Calculated properties

r²SCAN gives RuO₂ (P4₂/mnm) (remark: the same as without the splitting, since it is a metal in r²SCAN) a highest Γ-point phonon frequency including LO-TO splitting of 709 cm^-1.

PBE+U gives rock-salt NiO a highest Γ-point phonon frequency including LO-TO splitting of 550 cm^-1 and a zone-center LO phonon frequency of 550 cm^-1. Experimentally, NiO (Fm-3m) has a zone-centre LO phonon of 560 cm⁻¹ (298 K, black NiO, infrared).

r2SCAN+rVV10 gives ZrSnS₃ (Pnma) a highest Γ-point phonon frequency including LO-TO splitting of 339 cm^-1.

revPBE+D3 gives tetragonal BiOI a highest Γ-point phonon frequency including LO-TO splitting of 479 cm^-1.

LDA predicts that matlockite-type BiOCl has a highest Γ-point phonon frequency including LO-TO splitting of 533 cm^-1.

r2SCAN0 gives Mg2Si (Fm-3m) a highest Γ-point phonon frequency including LO-TO splitting of 365 cm^-1 and a zone-center LO phonon frequency of 365 cm^-1. Experiment gives Mg2Si (Fm-3m) a zone-centre LO phonon of 350 cm⁻¹ (300 K, free-carrier Drude term subtracted, dispersive Fourier reflection spectroscopy).

r2SCAN+U, harmonic predicts that eskolaite (Cr₂O₃) (remark: with Born charges and ε∞ in PBEsol+U) has a highest Γ-point phonon frequency including LO-TO splitting of 704 cm^-1.

HSE06 gives CdCl₂ (R3̄m) a highest Γ-point phonon frequency including LO-TO splitting of 230 cm^-1.

RPBE predicts that Nb₂CAs MAX phase (remark: the same as without the splitting, since it is a metal in RPBE) has a highest Γ-point phonon frequency including LO-TO splitting of 589 cm^-1.

r2SCAN+D4 predicts that EuPd₂Si₂ (I4/mmm) (remark: the same as without the splitting, since it is a metal in r²SCAN+D4) has a highest Γ-point phonon frequency including LO-TO splitting of 364 cm^-1.

vdW-DF2 predicts that monoclinic CuO (C2/c) (remark: the same as without the splitting, since it is a metal in vdW-DF2) has a highest Γ-point phonon frequency including LO-TO splitting of 490 cm^-1.

AM05 predicts that cubic Fe₃O₄ (remark: the same as without the splitting, since it is a metal in AM05) has a highest Γ-point phonon frequency including LO-TO splitting of 616 cm^-1.

revPBE+D3 predicts that stibnite Sb₂S₃ (Pnma) has a highest Γ-point phonon frequency including LO-TO splitting of 327 cm^-1.

PBEsol, harmonic, on the crystal relaxed again in that predicts that zircon-type NdVO₄ has a highest Γ-point phonon frequency including LO-TO splitting of 940 cm^-1.

HSEsol predicts that rock-salt CoO (Fm-3m) has a highest Γ-point phonon frequency including LO-TO splitting of 584 cm^-1 and a zone-center LO phonon frequency of 584 cm^-1. As measured, it has a zone-centre LO phonon of 542 cm⁻¹ (NaCl structure).

PBEsol gives CdO (Fm-3m) (remark: the same as without the splitting, since it is a metal in PBEsol) a highest Γ-point phonon frequency including LO-TO splitting of 253 cm^-1. As measured, it has a zone-centre LO phonon of 527 cm⁻¹ (cubic).

PBE+D3 gives cubic CeO₂ a highest Γ-point phonon frequency including LO-TO splitting of 522 cm^-1 and a zone-center LO phonon frequency of 522 cm^-1. Experiment gives CeO2 (Fm-3m) a zone-centre LO phonon of 597 cm⁻¹ (F1u mode).

PBE0 gives Nd2Zr2O7 (Fd-3m) a highest Γ-point phonon frequency including LO-TO splitting of 763 cm^-1.

r2SCAN0 gives Ti₂AlC MAX phase (P6₃/mmc) (remark: the same as without the splitting, since it is a metal in r²SCAN0) a highest Γ-point phonon frequency including LO-TO splitting of 671 cm^-1.

PBE+D3 gives FeSb2O4 (P42/mbc) (remark: D3 may have made this false) a highest Γ-point phonon frequency including LO-TO splitting of 686 cm^-1.

r2SCAN, harmonic predicts that trippkeite CuAs₂O₄ (remark: with Born charges and ε∞ in PBEsol+U) has a highest Γ-point phonon frequency including LO-TO splitting of 784 cm^-1.

PBE0 gives monoclinic GaTe (C2/m) a highest Γ-point phonon frequency including LO-TO splitting of 286 cm^-1.

r2SCAN+D3 predicts that RbCoF₃ (Pm3̄m) (remark: with PBEsol+U's ε∞) has a highest Γ-point phonon frequency including LO-TO splitting of 475 cm^-1.

revPBE+D3 predicts that 1T-TiSe2 (P-3m1) (remark: the same as without the splitting, since it is a metal in revPBE+D3) has a highest Γ-point phonon frequency including LO-TO splitting of 328 cm^-1.